First-principles data

The reaction ZrCl4* → Zr vacancy + ZrCl4(g) at a top Zr atom (originally bonded to 6 F; already out on the surface, 6.4 Å from its lattice site) on fluorine-terminated m-ZrO2(-111) with a F surface density of 18.0 nm⁻² (for a reconstructed variant of the surface, lateral cell area 1.33 nm²) was studied in RPBE//r²SCAN+rVV10 (remark: not checked against measurements; a state may be metastable; the surface has many rebuilt forms, and lower ones may exist; the surface is metastable, as it has a lower form), where its desorption energy of the etch product equals 0.01 eV.
Within rev-vdW-DF2//r²SCAN+rVV10, the reaction La(Me2amd)2* + Cl* → La vacancy + LaCl(Me2amd)2(g) (Me2amd = N,N'-dimethylacetamidinate) at a top La atom (originally bonded to 8 Cl) on LaCl3(10-10) (surface area of 1.96 nm² per cell) (remark: not checked against measurements) is found to have a desorption energy of the etch product of 4.21 eV.
The reaction Al(dmae)2* + F* → AlF(dmae)2(g) (dmae = 2-dimethylaminoethoxide) at the added Al atom (originally bonded to 5 F) on α-AlF3(01-12) plus one AlF3 unit (surface area of 1.92 nm² per cell) was studied in rev-vdW-DF2//r²SCAN+rVV10 (remark: not checked against measurements), where its desorption energy of the etch product equals 3.24 eV.
Within HSE06-D3(BJ)//r²SCAN+rVV10, the reaction Zr(OiPr)4* → Zr(OiPr)4(g) at the added Zr atom (originally bonded to 6 F) on β-ZrF4(100) plus one ZrF4 formula unit (surface area of 1.54 nm² per cell) (remark: not checked against measurements; a state may be metastable) is found to have a desorption energy of the etch product of 3.02 eV.
The reaction Ag(hfac)* → Ag vacancy + Ag(hfac)(g) at a top Ag atom (originally bonded to 4 Cl) on AgCl(100) (surface area of 1.81 nm² per cell) was studied in ωB97M-V//r²SCAN+rVV10 (remark: not checked against measurements; includes a rearrangement of the surface; the whole slab distorted, so it may not be the real surface), where its desorption energy of the etch product equals 2.39 eV.
Within ωB97M-V//r²SCAN+rVV10, the reaction Ni(THF)2* + 2 Cl* → NiCl2(THF)2(g) at the added Ni atom (originally bonded to 4 Cl) on NiCl2(10-14) with an extra NiCl2 formula unit (surface area of 1.44 nm² per cell) (remark: not checked against measurements) is found to have a desorption energy of the etch product of 2.14 eV.
The reaction YBr3* → Y vacancy + YBr3(g) at a top Y atom (originally bonded to 8 F) on YF3(010) (surface area of 1.66 nm² per cell) was studied in HSE06-D3(BJ)//r²SCAN+rVV10 (remark: not checked against measurements), where its desorption energy of the etch product equals 5.97 eV.
The reaction Sc(PEt3)2* + 3 F* → Sc vacancy + ScF3(PEt3)2(g) at a top Sc atom (originally bonded to 5 F) on ScF3(100) surface at its five-coordinated site (surface area of 1.62 nm² per cell) was studied in ωB97M-V//r²SCAN+rVV10 (remark: not checked against measurements; a state may be metastable; includes a rearrangement of the surface; the vacancy's form may be peculiar to r2SCAN+rVV10), where its desorption energy of the etch product equals 4.55 eV.
The reaction Hf(C2H5)4* → Hf vacancy + Hf(C2H5)4(g) at a top Hf atom (originally bonded to 6 F) on HfOF2 in amorphous form (surface area of 1.39 nm² per cell) was studied in RPBE//r²SCAN+rVV10 (remark: not checked against measurements; one site of one small amorphous model), where its desorption energy of the etch product equals -1.55 eV.
Within r²SCAN+rVV10, the reaction Ni(TMEDA)* + 2 F* → Ni vacancy + NiF2(TMEDA)(g) (TMEDA = tetramethylethylenediamine) at a top Ni atom (originally bonded to 5 F) on NiF2(110) (surface area of 1.20 nm² per cell) (remark: not checked against measurements; another spin state is close in energy) is found to have a desorption energy of the etch product of 6.44 eV.
The reaction Cd(TMEDA)* + 2 F* → Cd vacancy + CdF2(TMEDA)(g) (TMEDA = tetramethylethylenediamine) at a top Cd atom (originally bonded to 7 F) on CdF2(111) (surface area of 1.50 nm² per cell) was studied in ωB97M-V//r²SCAN+rVV10 (remark: not checked against measurements), where its desorption energy of the etch product equals 4.60 eV.
The reaction SnBr4* → Sn vacancy + SnBr4(g) at a top Sn atom (originally bonded to 6 F) on SnF4(001) (surface area of 1.65 nm² per cell) was studied in RPBE//r²SCAN+rVV10 (remark: not checked against measurements; a state may be metastable), where its desorption energy of the etch product equals -0.29 eV.
The reaction Ga(NMe2)3* → Ga(NMe2)3(g) at the added Ga atom (originally bonded to 6 F) on GaF3(01-12) with an extra GaF3 formula unit (surface area of 2.01 nm² per cell) was studied in RPBE//r²SCAN+rVV10 (remark: not checked against measurements), where its desorption energy of the etch product equals 1.04 eV.
The reaction Ga(dmae)3* + 3 H* (on O) → Ga vacancy holding 3 H + Ga(dmae)3(g) (dmae = 2-dimethylaminoethoxide) at a top Ga atom (originally bonded to 3 O) on bare (010) face of beta-phase Ga2O3 (surface area of 1.37 nm² per cell) was studied in ωB97M-V//r²SCAN+rVV10 (remark: not checked against measurements; a state may be metastable; crowded by its periodic images; the surface is metastable, as it has a lower form), where its desorption energy of the etch product equals 5.51 eV.
Within rev-vdW-DF2//r²SCAN+rVV10, the reaction Hf(OH)* + 3 Cl* → Hf vacancy + HfCl3(OH)(g) at a top Hf atom (originally bonded to 4 O and 3 Cl) on HfO2(-111) (monoclinic, chlorinated surface, 9.2 Cl/nm²) (surface area of 1.31 nm² per cell) (remark: not checked against measurements; a state may be metastable; includes the strain of a crowded layer; may include a rearrangement of the surface) is found to have a desorption energy of the etch product of 2.05 eV.
The reaction Fe(CH3CN)* + 2 Cl* → Fe vacancy + FeCl2(CH3CN)(g) at a top Fe atom (originally bonded to 5 Cl) on FeCl2(10-14) (1.50 nm² cell) was studied in RPBE//r²SCAN+rVV10 (remark: not checked against measurements; includes a rearrangement of the surface; its electronic state is in doubt; the vacancy's form may be peculiar to r2SCAN+rVV10), where its desorption energy of the etch product equals -0.25 eV.
The reaction Mg(PEt3)* + 2 F* → Mg vacancy + MgF2(PEt3)(g) at a top Mg atom (originally bonded to 5 F) on MgF2(110) (surface area of 1.58 nm² per cell) was studied in r²SCAN+rVV10 (remark: not checked against measurements), where its desorption energy of the etch product equals 6.66 eV.